Formula & Symmetry & Case & expt. & Method & Work function [eV] \\
\hline
LaPt$_2$Si$_2$(111) surface & P4/nmm & - & - & r2SCAN+rVV10 & 3.99 \\
NbV$_3$C$_2$(211) surface & Imma & - & - & r2SCAN+rVV10 & 3.54 \\
ZrTi$_2$(11-22) surface & P6/mmm & - & - & LDA & 4.01 \\
Mn3Ir & P63/mmc & (10-13) surface & - & r²SCAN & 4.21 \\
SrZnGe$_2$(131) surface & Cmcm & - & - & r²SCAN & 3.62 \\
W$_6$Mo(70-71) surface & R-3 & - & - & r²SCAN & 4.26 \\
Ti$_5$Te$_8$(20-1) surface & C2/m & - & - & r²SCAN & 4.16 \\
BaNi$_2$Al$_5$(013) surface & Immm & no spin & - & r²SCAN & 3.75 \\
Hf$_2$Zr$_3$N$_4$(31-2) surface & C2/m & - & - & r²SCAN & 2.67 \\
α-tantalum hemicarbide(01-13) surface & - & - & - & GGA-PBEsol & 4.12 \\
Sc$_2$Au(001) surface & Pnma & - & - & r²SCAN & 3.02 \\
Zr$_{13}$Zn$_2$(010) surface & P-1 & - & - & r²SCAN & 3.44 \\
NiVTe$_2$(0001) surface & P-3m1 & - & - & r²SCAN & 4.88 \\
Ba$_4$InI$_3$(111) surface & P2/c & - & - & r2SCAN+rVV10 & 2.28 \\
BaAl$_2$Si$_2$(105) surface & I4/mmm & - & - & r²SCAN & 3.30 \\
ScZr$_2$Ga$_2$(100) surface & P4/mbm & - & - & r²SCAN & 3.67 \\
PrRhSi2 & Cmcm & (110) surface & - & r²SCAN & 3.04 \\
SmIr$_3$P(110) surface & I4mm & - & - & r²SCAN & 4.20 \\
Sc$_3$AsTe(10-1) surface & P2$_1$/m & - & - & r2SCAN+rVV10 & 3.30 \\
Sc4TiN4 & I4/m & (001) surface & - & r²SCAN & 2.76 \\
Heusler Ru$_2$VGa(311) surface & - & - & - & r²SCAN & 4.23 \\
UPd2Si2 (112) & I4/mmm, no. 139 & - & - & r²SCAN & 4.09 \\
Ca$_2$Co$_2$I(0001) surface & P6$_3$/mmc & - & - & r²SCAN & 4.05 \\
TiSeBr & P21/m & (10-1) surface & - & r2SCAN+rVV10 & 5.00 \\
LuAgSb$_2$(112) surface & P4/nmm & - & - & r²SCAN & 4.60 \\
ThFe$_4$Co(11-22) surface & P-6m2 & - & - & r²SCAN & 3.68 \\
Zr$_5$Sn$_3$P(10-11) surface & P6$_3$/mcm & - & - & r²SCAN & 3.74 \\
Sc$_6$Se$_5$S(131) surface & C2/m & - & - & r²SCAN & 2.93 \\
Hf3B3C & Cmcm & (101) surface & - & r²SCAN & 3.78 \\
Hf$_3$PdC(130) surface & Cmcm & - & - & r²SCAN & 3.91 \\
Sb (antimony) & Pm-3m & (100)-oriented surface & Sb (R-3m): work function = 4.7 eV (single crystal, (100) face) & r2SCAN+rVV10 & 4.26 \\
Pt5ZnAl2 & Cmmm & (111) surface & - & RPBE & 4.71 \\